reaction Al(N(CH3)2)2(dmap)* → Al(N(CH3)2)2* + dmap* on Al-terminated NiAl(100), dmap: 1-dimethylamino-2-propoxide by optB88-vdW//rev-vdW-DF2 (remark: the same calculation in rev-vdW-DF2 missed its lab check) → barrier height from the adsorbed reactant to the transition state 0.42 eV, apparent activation barrier, referenced to the gas-phase reactant -3.06 eV
reaction RhO(Cp)* → Rh(Cp)* + O* on Rh(100) by rev-vdW-DF2 (remark: this method missed its lab check; a bond is so stretched that an adsorbate may be little more than its pieces; the barrier may be far too high, as the path may not begin at the reactant's lowest pose) → barrier height from the adsorbed reactant to the transition state 0.69 eV
reaction Co(iPr-amd)2* → Co(CH3CH(CH2)NC(CH3)NCH(CH3)CH3)(iPr-amd)* + H* on Co/Si-terminated CoSi(100) precovered with 2.6 CH3 per nm², 1.56 nm² cell, iPr-amd: N,N'-diisopropylacetamidinate by r2SCAN+rVV10//rev-vdW-DF2 (remark: the same calculation in rev-vdW-DF2 missed its lab check on clean surfaces' barriers; a bond is so stretched that an adsorbate may be little more than its pieces; the energy of spin polarization is rev-vdW-DF2's; the slab's lower magnetic state isn't used; may be bound too weakly, as this method favours another spin) → barrier height from the adsorbed reactant to the transition state 0.95 eV
dissociation of adsorbed MoCl4 into adsorbed MoCl3 and Cl on Cl-precovered Mo(321) (7.2 Cl atoms per nm²), lateral cell area: 1.11 nm² by r2SCAN+rVV10//rev-vdW-DF2 (remark: the same calculation in rev-vdW-DF2 missed its lab check on clean surfaces' barriers; the layer rearranges into a higher form than its reference, and a lower one may exist; an adsorbed state may be short-lived; it may split as it lands; the saddle has no imaginary mode on a rigid slab; the saddle is mainly another motion than the bond's breaking) → barrier height from the adsorbed reactant to the transition state 0.02 eV
AlI2* → AlI* + I* on Al/Cu-terminated θ-CuAl2(101) by rev-vdW-DF2 (remark: this method missed its lab check) → barrier height from the adsorbed reactant to the transition state 0.24 eV
the reaction Al(N(CH3)2)3Cl* → Al(N(CH3)2)2Cl* + N(CH3)2* on Al-terminated D023-ZrAl3(110) by rev-vdW-DF2 (remark: this method missed its lab check) → barrier height from the adsorbed reactant to the transition state 0.34 eV
reaction Ru(chd)(CO)3* → Ru(CO)3* + chd* on Al-terminated RuAl(100) precovered with 14.9 Al per nm², 1.61 nm² cell, chd: 1,3-cyclohexadiene by rev-vdW-DF2 (remark: this method missed its lab check on clean surfaces' barriers; the surface itself rearranges; the layer is metastable; DFT didn't follow the whole path) → barrier height from the adsorbed reactant to the transition state 0.40 eV
reaction Ti(CH3)2Cp2* → Ti(CH3)2(Cp)* + (Cp)* on Si/Ti-terminated C54-TiSi2(131) (axes a < b < c) by optB88-vdW//rev-vdW-DF2 (remark: the same calculation in rev-vdW-DF2 missed its lab check; only an estimate, as no saddle converged) → barrier height from the adsorbed reactant to the transition state 1.21 eV, apparent activation barrier, referenced to the gas-phase reactant -0.73 eV
reaction Ru(hfac)2(CO)2* → Ru(hfac)(CO)2* + hfac* on Ru(0001) precovered with 0.6 hfac per nm², 1.59 nm² cell, hfac: hexafluoroacetylacetonate by RPBE//rev-vdW-DF2 (remark: an adsorbed state may be short-lived; DFT didn't follow the whole path; the reactant is unbound in this method, so this means little) → barrier height from the adsorbed reactant to the transition state 0.02 eV
elementary step SiH2I2* → SiHI2* + H* on tetragonal MoSi2(112) (Si termination) with N(CH3)2 pre-adsorbed at 4.0 per nm², lateral cell area: 1.24 nm² by optB88-vdW//rev-vdW-DF2 (remark: the same calculation in rev-vdW-DF2 missed its lab check on clean surfaces' barriers) → barrier height from the adsorbed reactant to the transition state 0.95 eV, apparent activation barrier, referenced to the gas-phase reactant 0.38 eV
reaction Ir(cod)(Cp)* → Ir(cyclo[CCH2CH2CHCHCH2CH2CH])(Cp)* + H* on Ir(211) precovered with 5.5 H per nm², 1.82 nm² cell, cod: 1,5-cyclooctadiene by r2SCAN+rVV10//rev-vdW-DF2 (remark: the same calculation in rev-vdW-DF2 missed its lab check on clean surfaces' barriers; an adsorbate's ring lies on the surface, and has nearly left its metal; the barrier may be far too high, as the path may not begin at the reactant's lowest pose) → barrier height from the adsorbed reactant to the transition state 0.59 eV
decomposition of adsorbed SiCl3N(C(CH3)(NCH3))(CH3) to adsorbed SiCl2N(C(CH3)(NCH3))(CH3) and adsorbed Cl over the Co/Si-terminated (110) surface of CoSi2 by RPBE//rev-vdW-DF2 (remark: a lower, chelated state may have been missed; the saddle is mainly another motion than the bond's breaking; the reactant is unbound in this method, so this means little) → barrier height from the adsorbed reactant to the transition state 1.20 eV
dissociation step *Hf(HCl)(NH)Cl2 → *Hf(NH)Cl2 + *HCl on the (100) facet of HfN terminated by both Hf and N by rev-vdW-DF2 (remark: this method missed its lab check; freeing the products takes more than this barrier; a reactant or product has no intact minimum; further bonds break past the saddle) → barrier height from the adsorbed reactant to the transition state 0.14 eV
AlH(CH3)2* decomposition to Al(CH3)2* + H* over Al/Sc-terminated Al3Sc(111) with 10.3 atoms/nm² of predeposited scandium, lateral cell area: 1.16 nm² by rev-vdW-DF2 (remark: this method missed its lab check on clean surfaces' barriers; the program warned about an electronic state; it may split as it lands) → barrier height from the adsorbed reactant to the transition state 0.14 eV
reaction dmap* → CH3N(CH3)CH2C(CH3)O* + H* on Al/Cu-terminated η2-CuAl(001) (axes b < c < a), dmap: 1-dimethylamino-2-propoxide by RPBE//rev-vdW-DF2 → barrier height from the adsorbed reactant to the transition state 1.59 eV
SiF2N(CH3)2* ⟶ SiFN(CH3)2* + F* on the Si-terminated ZrSi2(021) surface (c < a < b) by rev-vdW-DF2 (remark: this method missed its lab check) → barrier height from the adsorbed reactant to the transition state 1.16 eV